Calculated properties

Q: What does PET-OMAD-S (machine-learned potential) give for Cr3Si-type Nb3Rh?
A: The longitudinal wave velocity of the polycrystalline aggregate is 5.431 km/s, the polycrystalline transverse sound velocity is 2.772 km/s and the Debye temperature derived from elastic moduli is 361.9 K.

Task: estimate the MS-PBEl result for VW (Cmmm).
Answer: mean atomic volume 15 Å³ per atom

Q: What does PET-OMAD-S (machine-learned potential) give for cubic TaTiWMo (#216)?
A: The compression modulus is 196 GPa.

Experiment gives unstrained SrCl2 (Fm-3m) a band gap of 7.5 eV.
Q: What does HSE06 give for cubic SrCl2 (+2.4% biaxial strain in (111), no Poisson relaxation)?
A: The calculated band gap Eg is 6.3 eV.

Task: estimate the SCAN result for BaGaGe (P-6m2).
Answer: mean atomic volume 28 Å³ per atom

Q: What does r2SCAN+D3(BJ)-ATM give for monoclinic MgY2F8 (#12)?
A: The frequency of the lowest Γ-point optical mode (negative values denote imaginary frequencies) is 114.1 cm-1, the mean electronic dielectric constant ε∞ is 2.260 and the mean long-wavelength refractive index is 1.503.

Task: estimate the CHGNet 0.3.0 (machine-learned potential) result for BeCd3S3Se (P3m1) (at 1 GPa).
Answer: mean atomic volume 23 Å³ per atom

Experimentally, PtS2 (P-3m1) has a band gap of 0.95 eV.
Q: What does HSE06+D3(BJ) give for PtS2 (R-3m)?
A: The calculated band gap Eg is 1.2 eV.

Q: What does r2SCAN give for orthorhombic SnGeO4 (#65)?
A: The Debye temperature derived from elastic moduli is 638.8 K.

Q: What does PBEsol give for trigonal Li2TiF6 (#162)?
A: The C33 is 131.2 GPa, the C44 is 45.87 GPa, the isotropic Poisson ratio (VRH) is 0.236, the longitudinal wave velocity of the polycrystalline aggregate is 6.080 km/s, the polycrystalline transverse sound velocity is 3.576 km/s and the Debye temperature derived from elastic moduli is 545.3 K.

Q: What does PET-MAD-S 1.6 (machine-learned potential) give for monoclinic La6Al3Ga2Ge (#5) (remark: doubtful: the cell and its end members may not have kept one structure)?
A: The alloy formation enthalpy from the Amm2 parent compounds La2AlGa and La2AlGe is 1.351 meV atom⁻¹.

Q: What does MACE-MPA-0 (machine-learned potential) give for delafossite AgInO2 (R-3m)?
A: The frequency of the lowest Γ-point optical mode (negative values denote imaginary frequencies) is 74.25 cm-1.

Task: estimate the r2SCAN+rVV10 result for monoclinic SrOCl (#12).
Answer: calculated direct gap Eg,dir 3.436 eV

Q: What does PET-MAD-S 1.6 (machine-learned potential) give for trigonal Ga2NAs (#156) (biaxially strained by +1% in the (0001) plane)?
A: The mean atomic volume is 17 Å³ per atom.

Q: What does rVV10 give for hexagonal SnSTe (#187) (in the TiSTe lattice) (remark: without LO-TO splitting)?
A: The highest-frequency Γ mode without LO–TO splitting is 283 cm-1.

Q: What does r2SCAN+SOC give for rhombohedral TaNbCo3Cu (#160)?
A: The density of states within about 0.2 eV of the Fermi energy is 1.057 states/eV per atom.

Task: estimate the PBEsol result for monoclinic Pb2Ge3 (#12) (remark: doubtful; metallic, and in good metals electrons carry most of the heat; the lattice part leaves out scattering by electrons, so may be too high).
Answer: direction-averaged lattice contribution to the thermal conductivity at 300 K 2.185 W/m·K and κl,avg (300 K, no isotope scattering) 2.205 W/m·K

Task: estimate the WC result for rhombohedral Li2TlAsI6 (#148) (+1% uniaxial strain parallel to [0001]).
Answer: strain energy per atom 0.129 meV atom⁻¹ and uniaxial stress (tension positive) 0.130 GPa

Q: What does r2SCAN give for cubic CdAl2 (#225)?
A: The density is 4.400 g cm⁻³, the nearest-neighbor distance averaged over all atoms is 2.732 angstrom, the unit-cell parameter a is 6.309 angstrom and the mean Cd-site bond distance (CN = 8) is 2.732 angstrom.

Task: estimate the rVV10 result for triclinic CuAgS4O10 (#2).
Answer: Voigt–Reuss–Hill shear modulus 5.17 GPa, Young's modulus E in the Hill approximation 14.16 GPa and isotropic Poisson ratio (VRH) 0.370

Task: estimate the r2SCAN result for Ca2Mg2Au4AlGa (C222) (-4.5% biaxial strain in the (010) plane) (remark: without LO-TO splitting).
Answer: highest-frequency Γ mode without LO–TO splitting 359 cm-1

Q: What does PBEsol give for orthorhombic W4NbC5 (#38)?
A: The formation energy per atom is -0.2 eV/atom.

Q: What does HISS+SOC give for In5P4Sb (Imm2) (-1.2% biaxial strain in the (100) plane)?
A: The mean atomic volume is 26 Å³ per atom.

Q: What does PBEsol give for monoclinic V3Mo (#12)?
A: The density of states within about 0.4 eV of the Fermi energy is 1.227 states/eV per atom.

Task: estimate the PET-OMAD-S+D3(BJ) (machine-learned potential) result for monoclinic H2SO4 (#15) (external pressure of 3 GPa).
Answer: frequency of the lowest Γ-point optical mode (negative values denote imaginary frequencies) 62.37 cm-1

Q: What does LDA give for PbCd4TeSe4 (Cm)?
A: The electron effective mass m* is 0.31 m0.

Task: estimate the r2SCAN result for monoclinic In4AsP3 (#8).
Answer: calculated band gap Eg 0.8 eV

Task: estimate the r2SCAN result for monoclinic Ba2AgAuSb2 (#7) (+1% uniaxial strain parallel to [100]) (remark: without LO-TO splitting).
Answer: highest-frequency Γ mode without LO–TO splitting 157 cm-1

Q: What does r2SCAN give for tetragonal AgCuIn2Se4 (#121)?
A: The unit-cell parameter a is 5.948 angstrom, the unit-cell edge length c is 11.85 angstrom, the density is 5.679 g cm⁻³, the nearest-neighbor distance averaged over all atoms is 2.494 angstrom and the mean In–neighbor distance (4 nearest neighbors) is 2.625 angstrom.

Task: estimate the PBEsol result for monoclinic ScInN2 (#12).
Answer: formation energy per atom -0.9 eV/atom

As measured, unstrained FeB (Pnma) has a band gap of 0 eV (a metal, no gap).
Q: What does PBEsol+DMFT give for orthorhombic FeB (#63) (+2.25% shear deformation between [100] and [001])?
A: The calculated band gap Eg is 0.0 eV.

Experiment gives unstrained SiC (3C, F-43m) a smallest direct gap of 5.8 eV (X5v-X1c critical point transition, assigned with band calculation, reflectivity).
Task: estimate the PBEsol result for 8H-SiC (P63mc) (+1% biaxial strain in the (0001) plane).
Answer: calculated direct gap Eg,dir 2.749 eV